Simulation summary

With r²SCAN+rVV10, we obtain for ZrO2 in the centrosymmetric orthorhombic Pbcn structure with scandium substituting for 3.12% of the cations and chlorine for 1.56% of the anions (zero external stress, random alloy modelled by one Zr31ScO63Cl SQS) an average volume per cation of 37.02 Å³.

Calculations on TaBr5 adsorbed on Si-terminated TaSi2(10-12) precovered with 7.9 Cl per nm² (surface cell area 1.53 nm²) with rev-vdW-DF2 (remark: the surface itself rearranges; the layer rearranges into a lower form than its reference; may include a further rebuilding of the surface) yield a q_ads (Bader) of 0.02 e, a change in work function due to adsorption of -0.18 eV and a maximum harmonic vibrational wavenumber of the adsorbate of 278 1/cm.

With HSE06, we obtain for the complex formed by a N vacancy defect and substitutional C on the Si site in β-Si3N4 (N site in a shell of 3 Si, mean radius 1.74 Å, charge states -1 and -2 with net moments of 0 μB and 1 μB respectively, the -2 state being metastable) a mass-weighted structural difference ΔQ = (Σ mi ΔR_i²)^½ between charge states -1 and -2 of 1.86 amu^½ Å and a largest atomic displacement between the -1 and -2 charge states of 0.24 angstrom.

Calculations on a Cl atom (in ClOS; bonded to S, and to Zr of the surface) of reacted SOCl2 (split into ClOS (on O and Zr) and Cl (on Zr)) on clean m-ZrO2(-111) (adsorbed at a surface density of 0.75 × 10¹⁴ per cm²) with r²SCAN ΔSCF on r²SCAN+rVV10 geometries (remark: its lab check passed, but had no case like this; other products may be lower) yield a Cl 2p3/2 BE (vs. E_vac of the adsorbate-free surface, one-point calibration to experiment) of 203.93 eV.

With HSE06, we obtain for a vacancy of F in CaF2 in Fm-3m (net spin 0 μB at charge +1 and 1 μB at charge 0) (remark: such values missed their lab check) an E_rel (q = +1, from the q = 0 geometry) of 1.97 eV, a mean number of phonons emitted (Huang–Rhys factor) on relaxing in charge state +1 from the charge 0 geometry of 57, an effective phonon energy ħΩ in charge state +1, along the +1/0 configuration coordinate of 30 meV, an effective phonon energy ħΩ in charge state 0, along the +1/0 configuration coordinate of 32 meV and a PL band width W(0 K) for hole capture by the 0 state of 0.64 eV.

With ωB97M-V/SMD//B3LYP-D4, we obtain for the second intermediate in the aqueous cleavage of the Zr-O bond of Zr(OH)3-OZr(OH)3 (a cluster model of ZrO2) by HF (4 further explicit waters, etchant at 1 mol/L, a path on which the metal first binds the new group; at this point: with the bond whole and a new group other than water on the metal) a Wiberg bond index of the Zr–O bond to the leaving group of 0.42, an IAO charge on the central Zr atom of 1.77 e, an IAO-derived partial atomic charge on the O being displaced of -0.83 e and a WBI(Zr–F, new bond) of 0.61.

Calculations on the substitutional-interstitial Si-H pair (Si on the Mo site) in Mo in #229 (separated by 1.83 Å, 2 host atoms adjacent to both, 3 Mo around H, 108-site supercell) with r²SCAN yield a closest H-Mo contact of 1.86 angstrom.

With PBEsol ΔSCF on r²SCAN+rVV10 geometries, we obtain for a Cl atom (bonded to 3 Rh of the surface; one of 2 alike) of the adsorbed product of the step SiH2Cl* → SiH2* + Cl* (earlier: SiH2Cl2 dissociates at its bond to Cl) on uncovered (111) face of rhodium (adsorbed at a surface density of 1.01 × 10¹⁴ per cm²) (remark: its lab check passed, but had no case like this; the product may have lower forms) a Cl 2p3/2 BE (vs. EF, one-point calibration to experiment) of 198.65 eV.

Calculations on Zn at the coincidence interface of Rh(111) with N-terminated WC-type TaN(0001) (substituting on the most open Rh site, one solute atom per 1.00 nm², matched at 16:13 surface cells, rotated by 13.9°, TaN strained by 1.5% and 1.5%) with r²SCAN (remark: not checked against measurements; an idealized interface, with no sites tried inside the TaN) yield a dopant or impurity segregation energy, bulk Rh substitutional site as zero (negative if trapped) of -0.10 eV.

With HSE06, we obtain for the complex formed by substitutional Hf on the Si site and substitutional Hf on the Si site in low quartz (SiO2) (charge -1, spin 1/2, about C1 symmetry, nucleus: Hf with 4 O at 1.95 to 1.98 Å, part of the defect and with the most spin) a N↑ − N↓ in the atom's Voronoi cell of 0.392 electrons, a s-orbital spin population in the atom's PAW sphere of 0.011 electrons, a PAW-sphere p spin population of the atom of 0.008 electrons and an integrated d spin density inside the atomic PAW sphere of 0.215 electrons.

Calculations on near-interfacial V_O in an amorphous ZrO2/SiO2 bilayer, both layers amorphous (z = 4.7 Å into a-ZrO2 (z = 0 at interface 2), bonding neighbors: 2 Zr) with r²SCAN (remark: one site in one model; shallow levels aren't counted; includes a wider rearrangement of the stack; a lower structure may be missing) yield a thermodynamically stable charge state with EF at the valence band maximum of amorphous ZrO2 of 2 e and a most stable charge state when EF lies at the CBM of a-ZrO2 of 0.00 e.

With LAK with a full core hole on r²SCAN geometries, we obtain for an O atom (neighbours Ga at 1.91 Å (which has 4 O), Zn at 1.96 Å (4 O), Zn at 2.04 Å (4 O), Zn at 2.07 Å (4 O); 2.21 Å from the defect) at an O vacancy (charge +2; the missing O was bonded to 2 Ga and 2 Zn; nearest metals Ga at 2.1 Å, Zn at 2.2 Å, Zn at 2.4 Å, Ga at 2.4 Å and Zn at 3.2 Å) in amorphous 2:1:3 indium-gallium-zinc oxide (spectral broadening 1 eV, measured ZnO peak used as the energy calibration standard) (remark: not checked against measurements; a learned potential made the glass) an oxygen K-edge photoabsorption cross section at peak 1 of 3 of 1.09 Mb, a cross section at the 2nd of 3 maxima in the O K-edge NEXAFS of 0.63 Mb and an O K-edge NEXAFS cross section at the 3rd of 3 maxima of 0.57 Mb.

With PBEsol on HSE06 geometries, we obtain for the complex formed by substitutional Sc on the Al site and substitutional Li on the Al site in wurtzite AlN in #186 (charge 0, spin 1, about Cs symmetry, nucleus: N with 2 Al at 1.83 Å, 1 Li at 1.96 Å and 1 Sc at 2.02 Å, 3.17 Å from the atom with the most spin) a ¹⁴N Fermi contact hyperfine constant of 4.70 MHz, a dipolar hyperfine coupling T of ¹⁴N (A∥ = A_iso + 2T) of 5.33 MHz, a quadrupolar coupling constant CQ for nitrogen-14 of -1.54 MHz and a N↑ − N↓ in the atom's Voronoi cell of 0.255 electrons.

Calculations on an In atom (bonded to 5 O; 2.66 Å from the defect) at an O vacancy (charge +2; the missing O was bonded to 4 In; nearest metals In at 2.0 Å, In at 2.6 Å, In at 2.6 Å, In at 2.7 Å and In at 3.6 Å) in amorphous 4:1:1 indium-gallium-zinc oxide with LAK on r²SCAN geometries (remark: such values missed their lab check, which had only other elements; a learned potential made the glass; includes a lasting rearrangement of the glass) yield a ¹¹⁵In C_Q of 111 MHz.

With transition-state theory with Eckart tunneling on PBE0-D3(BJ)//ωB97X-D3(BJ), we obtain for the bimolecular gas-phase exchange NiCl2 + GeH4 → NiHCl + GeH3Cl (remark: not checked against measurements) a log10 k_HPL at 100 °C (k in cm³/molecule/s) of -20.4, a log10 k_HPL at 200 °C (k in cm³/molecule/s) of -18.5, a log10 k_HPL at 300 °C (k in cm³/molecule/s) of -17.3 and a log10 k_HPL at 400 °C (k in cm³/molecule/s) of -16.4.

Calculations on the gas-phase ligand exchange ReCl5 + BH3 → ReHCl4 + BH2Cl with r²SCAN-D4//ωB97X-D3(BJ) (remark: not checked against measurements; strong spin-orbit coupling is left out) yield an enthalpy of reaction at 298 K of -33.4 kJ/mol.

Calculations on the reaction Hf(HN(CH3)2)(N(CH3)2)3(NH2)* → Hf(N(CH3)2)3(NH2)* + HN(CH3)2* on Hf/N-terminated HfN(100) with optB88-vdW//rev-vdW-DF2 (remark: the same calculation in rev-vdW-DF2 missed its lab check) yield an Ea from the adsorbed reactant of 0.73 eV.

Calculations on the etch step (*Ge)Ge(OH)3 + H2O(g) + NH3(g) → *GeH + Ge(OH)4(g) + NH3(g) (H2O breaking the last Ge-Ge back bond, with NH3 as the proton's relay; once the site has reacted with 2 H2O) on (111) surface of germanium with every outermost atom terminated by a single hydrogen atom (1.25 nm² surface cell) with HSE06-D3(BJ)//r²SCAN+rVV10 (remark: r2SCAN+rVV10 missed its lab check on barriers) yield an activation energy from the adsorbed state of 1.06 eV, a ΔE‡ measured from the separated reactants of 0.08 eV and an overall Ea (max. rise from any state to a later one, incl. desorption) of 1.06 eV.

With HISS, we obtain for a dangling bond on an As atom bonded to one Al, one Ga and one In, near the interface of Al2O3 with As-terminated In0.5Ga0.5As(001) (1.0 Å into the In0.5Ga0.5As from interface 2, the lower As-terminated (001) face of In0.5Ga0.5As against Al2O3, total charge 0, reaction: As-H → bare As + H on a nearby anion) (remark: one path at one site in one model; may include a change elsewhere in the stack; not checked against measurements) a reaction energy, ΔE of 0.35 eV.

With r²SCAN+rVV10, we obtain for the reaction P-O + H2S → P-SH + H-O of one molecule with one P-O bond in PSG with a cation fraction P/(P + Si) of 1/9 (model Si32P4O74) (at the saddle point for cleavage of one representative 1.55 Å bond between the attacked P, bound to 4 O, and the leaving O, bridging 1 P and 1 Si at 152°) (remark: the glass is a bond-switching model; other bonds change too; the highest of 2 saddles; a higher saddle may lie on the way) a magnitude of the imaginary frequency with all other glass atoms fixed of 177 1/cm, a P–O distance (attacked atom to leaving atom) of 2.18 angstrom, a distance from the molecule-derived S to the attacked P site of 2.06 angstrom, a distance between the attacking molecule's sulfur and the transferring hydrogen of 3.75 angstrom and a separation between the departing oxygen and the hydrogen being transferred of 1.49 angstrom.

With r²SCAN+rVV10 with HSE06 band edges, we obtain for K on Sb's site in stibnite Sb2S3 in Pnma (on the 4c site with 6 S neighbours at a mean 2.84 Å, with the pure elements as reservoirs) (remark: not checked against measurements) a defect formation energy at mid-gap of -1.75 eV and a stable charge state q at midgap EF of -2 e.

Calculations on an O atom (bonded to 2 In and 1 Ga; 2.87 Å from the defect) at an O vacancy holding one H (charge -1; as H on metal; the missing O was bonded to 1 In and 2 Ga; nearest metals Ga at 1.8 Å, In at 2.4 Å, Ga at 2.8 Å, In at 3.4 Å and Ga at 3.5 Å) in amorphous In-Ga-Zn oxide (In:Ga:Zn = 3:2:1) with LAK on r²SCAN geometries (remark: such values missed their lab check; a learned potential made the glass; it may ionize in a larger cell; metals trap two of the electrons, and in HSE06 such forms are almost never as stable as charge +1) yield a ¹⁷O QCC (C_Q) of 5.26 MHz.

Calculations on Y on Nb's site at the 1/2⟨111⟩ edge dislocation in Nb in Im-3m (Burgers vector 1/2⟨111⟩, line along ⟨112⟩, glide plane (110), one defect per 8.0 Å of line) with PBEsol (remark: the same calculation in r2SCAN missed its lab check in other metals) yield a defect–dislocation interaction energy, with attraction counted as positive of 1.12 eV.

Calculations on tin at the Σ7 twist grain boundary on the (0001) plane of hcp ruthenium (on Ru sites, solute coverage 0.75 atoms/nm²) with r²SCAN yield a smallest distance between an tin atom and any ruthenium atom of 2.64 angstrom, a Bader charge of the Sn solute of 0.57 e and a solute-induced expansion normal to the boundary (relative to the clean boundary) of 0.03 angstrom.

Calculations on H_i in a-In-Mg-O (In:Mg = 5:1) (N = 145 atoms, sample 6) with HISS (remark: a learned potential made the glass; the activation energy is too high, to judge by measurements on In-Ga-Zn oxides) yield a long-range migration enthalpy Em from the ground-state site, q = +1 of 1.49 eV.

With ωB97X-D3(BJ), we obtain for the transition state of the gas-phase abstraction Ti(N(CH3)2)2Cl2 + CH3 → Ti(N(CH3)2)2Cl + CH3Cl (doublet path) an imaginary frequency magnitude of 836 1/cm, a length of the additional Ti-C bond between the two reactants of 3.74 angstrom, a MBO(Ti–C) for the additional bond between reactants 1 and 2 of 0.20, a Hirshfeld group charge Q of the atoms originating from the first reactant of -0.07 e and an integrated spin density on the atoms of reactant 1 of 0.51.

Calculations on the reaction Ti(N(CH3)2)3(Cp)* → Ti(CH3NCH2)(N(CH3)2)2(Cp)* + H* on Si-terminated C54-TiSi2(111) precovered with 13.2 H per nm² (surface cell area 1.82 nm²) with RPBE//rev-vdW-DF2 (remark: the layer has a lower arrangement that the search missed; the surface itself rearranges; counts from the reactant's rearranged layer; the top may be too high, as its layer is in a higher form than the reactant's; the search may have missed a lower arrangement of the layer; may include a further rebuilding of the surface; no saddle, and the path may rise further) yield an apparent barrier along the proposed path, referenced to the gas-phase reactant of 1.89 eV.

Calculations on Si–N bond cleavage in SiF3-N(CH3)2 (a cluster model of SiCN) by HF2⁻ in aqueous solution (extra explicit waters: 3, etchant: 1 M, mechanism: associative) with ωB97M-V/C-PCM//B3LYP-D4 (remark: this method missed its lab check) yield a Gibbs free energy of association of the separated reactants into the reactant complex at 25 °C of 37.6 kJ/mol, a ΔG at 25 °C from the separated reactants to the first transition state (Si–F bond formation with hydrogen transfer) of 38.5 kJ/mol, a relative Gibbs energy of intermediate 1 (adduct, 25 °C, separated reactants = 0) of -2.3 kJ/mol, a G_rel of the 2nd TS (2 H transfers, T = 25 °C, zero at isolated reactants) of 11.2 kJ/mol, a ΔG of the second intermediate vs. separated reactants (adduct, 25 °C) of -44.7 kJ/mol and a free energy of the Si–F bond-forming transition state TS3 relative to the isolated reactants at 25 °C of -29.1 kJ/mol.

Calculations on the complex formed by substitutional Zn on the In site and substitutional Hf on the In site in bixbyite In2O3 in #206 (charge +1, spin 1/2, on the In site with 6 O at a mean 2.19 Å and the In site with 6 O at a mean 2.19 Å, about C1 symmetry, nucleus: In with 6 O at 2.16 to 2.24 Å, 2.24 Å from the atom with the most spin) with r²SCAN on HSE06 geometries (remark: a lower, rearranged state exists; the isotropic part lacks core polarization) yield an indium-115 isotropic HFC constant of -77.1 MHz and an axial hyperfine parameter b for indium-115 (with A∥ = a + 2b) of -0.44 MHz.

With RPBE ΔSCF on r²SCAN+rVV10 geometries, we obtain for an Al atom (in C2H6Al; bonded to 2 C, and to 3 Cu of the surface) of the adsorbed product of the step AlMe3 → AlMe2* + Me* on uncovered (111) face of copper (adsorbed at a surface density of 1.14 × 10¹⁴ per cm²) (remark: its lab check passed, but had no case like this; its calibration, in a metal, may not carry over; the product may have lower forms) an Al 2p3/2 BE (vs. EF, one-point calibration to experiment) of 72.41 eV.

Calculations on gaseous SiCl2(OH)2 (name: dichlorodihydroxysilane) with binary-encounter-Bethe (BEB) theory on G0W0 levels//ωB97X-D3(BJ) (remark: this method missed its lab check) yield a peak electron-impact TICS of 12.7 Å².

With r²SCAN, we obtain for an O atom (bonded to 3 In and 1 Zn; 2.87 Å from the defect) at an O vacancy (charge +2; the missing O was bonded to 4 In; nearest metals In at 2.3 Å, In at 2.4 Å, In at 2.5 Å, In at 2.8 Å and Zn at 3.4 Å) in amorphous In-Zn-O with In:Zn = 2:1 (remark: not checked against measurements; a learned potential made the glass; without the cell's charged background, about 0.2 eV higher per unit of positive charge; with the core hole its sign may differ) an initial-state ΔBE(O 1s) vs. the O mean in the defect-free film of 0.18 eV and an initial-state oxygen 1s core-electron binding energy minus that of the same atom without the defect of 0.28 eV.